Calculated properties

Calculations on hexagonal VRbF3 (P63/mmc) with r2SCAN+rVV10 yield a maximum local moment m_max of 2.12 μ_B, a magnetization of 0.00 T and a magnetic energy difference ΔE = E_other − EFM (lowest-energy other order) of -203 meV per magnetic atom.

With DFT (PBE), we obtain for orthorhombic BeMgB2C (Pnma) a total magnetic moment per atom of 0.00 μB/atom.

With DFT (r2SCAN), we obtain for cubic InRh6GdB2 (Fm-3m) a total magnetic moment per atom of 0.59 μB/atom.

Calculations on NaTlSeS2 (Cmc21) with r2SCAN+rVV10 yield a calculated VBM–CBM gap of 0.76 eV.

Calculations on orthorhombic BeCoLuSi (Cmc21) with DFT (r2SCAN) yield a cell volume per atom of 14.3 Å3/atom.

Calculations on monoclinic NiCs4O2Br3 (C2/m) with r2SCAN+U yield a maximum local moment m_max of 0.79 μ_B, a magnetization of 0.00 T and a magnetic energy difference ΔE = E_other − EFM (lowest-energy other order) of -1 meV per magnetic atom.

Calculations on cubic NaK2Sb (Fm-3m) with r2SCAN+rVV10 yield a total magnetic moment per atom of 0.00 μB/atom.

With hybrid DFT (HSE06), we obtain for tetragonal Cu3AsSe4 (I-42m) a total magnetic moment per atom of 0.00 μB/atom.

With hybrid DFT (HSE06), we obtain for trigonal Li2SiTeO6 (P-31c) a calculated minimum vertical gap between the valence and conduction bands of 5.98 eV.

With DFT (r2SCAN), we obtain for LaYFe4 (F-43m) a heat of formation of 0.14 eV/atom.

Calculations on triclinic Fe2AgO4 (P-1) with DFT (r2SCAN) yield a theoretical density of 5.11 g cm⁻³, an energy relative to competing phases of 93 meV/atom and a crystal binding energy relative to isolated atoms of 4.53 eV/atom.

Calculations on trigonal TcNiF6 (P-31c) with r2SCAN+U yield a heat of formation of -2.42 eV/atom.